With HSE06, we obtain for TiRh2Al intermetallic [P4/mmm] a mean atomic volume of 14.0 A^3/atom.
With r2SCAN, we obtain for CuBC4N4 [P-43m] (-1.5% uniaxial strain along [001]) an E_strain of 0.142 meV atom⁻¹ and a uniaxial stress (+ tensile, − compressive) of -0.190 GPa.
With r2SCAN, we obtain for BaAgZnAl2 [Imm2] an electronic density of states near the Fermi level (within about 0.2 eV) of 0.590 states/eV per atom, a direction-averaged Drude plasma frequency of 4.560 eV and a direction-averaged resistivity scaling figure of merit (ρ_0λ) of 15.01 10⁻¹⁶ Ω m².
In the lab, unstrained GaAs (zincblende, F-43m) shows a band gap of 1.43 eV. Calculations on GaAs (gallium arsenide) [P42/mnm] (+3.6% biaxial strain in the (001) plane, other dimensions held) with GW (G₀W₀@HSE06) yield a theoretical minimum direct band gap of 1.030 eV.
With AM05, we obtain for MoRu2 intermetallic [C2/c] (on the lattice of MoNi2) an electronic density of states near the Fermi level (within about 0.2 eV) of 0.696 states/eV per atom.
Calculations on V5Zn [Cmmm] with r2SCAN yield a lattice parameter a of 4.320 Å, a unit-cell edge length b of 12.13 Å, a c of 3.049 Å, a ρ_calc of 6.654 g/cm3, a mean distance to the closest neighbouring atom of 2.498 Å and an average distance between V and its 8 nearest neighbours of 2.580 Å.
Calculations on Rb2PoCl6 [I4/m] with r2SCAN (remark: doubtful) yield an orientationally averaged effective hole mass (harmonic average) of 2.360 m_e.
Calculations on Ti3Rh2Pt intermetallic [P4/mmm] with SOGGA11 yield a heat of formation of -0.82 eV per atom.
With TPSS, we obtain for HfVB4 (hafnium vanadium boride) [Pmmm] (1 + 1 superlattice) an electronic density of states near the Fermi level (within about 0.4 eV) of 0.384 states/eV per atom.
With HSE06, we obtain for MgCdSTe [Pmm2] a heat of formation of -0.95 eV per atom.
With OFR2, we obtain for SrRuPb2O6 [R-3] a heat of formation of -1.51 eV per atom.
With rev-vdW-DF2, we obtain for Li7P (lithium phosphide) [Fm-3m] an electronic density of states near the Fermi level (within about 0.2 eV) of 0.381 states/eV per atom.
With PBEsol, we obtain for FeNi2Te4 [C2/m] (remark: without LO-TO splitting) a top zone-centre optical mode of 213 1/cm.
With r2SCAN, we obtain for ordered Mg0.5Zn0.5O [Cm] a highest Γ-point phonon frequency of the simulation cell of 561.4 1/cm.
With HSE06, we obtain for Ta2La4Na2S11O [P1] (at 4.5 GPa) a theoretical minimum direct band gap of 2.290 eV.
Calculations on Hf2TiTe6 [C2/m] with optB88-vdW yield an electronic density of states near the Fermi level (within about 0.2 eV) of 0.348 states/eV per atom.